Compound  System  Functional  Remark  Segregation energy from the film's middle (negative if favorable) [eV per Al]
6-cation-layer rutile (P42/mnm) GeO<sub>2</sub>(110) slab in vacuum  p(2×1), clean surfaces, 2 substitutional Al at Ge sites with 1 O vacancy per 36 Å² cell, dopants in the surface cation layer  PBEsol on r2SCAN+rVV10 geometries  the same calculation in r2SCAN+rVV10 missed its lab check  -0.427
free-standing (-111) slab of monoclinic (P21/c) ZrO<sub>2</sub> with 6 cation layers  bare, outermost cation layer doped with 1 Al on Zr and 1 F on O sites per 44 Å² cell  r2SCAN on r2SCAN+rVV10 geometries  the same calculation in r2SCAN+rVV10 missed its lab check  -1.016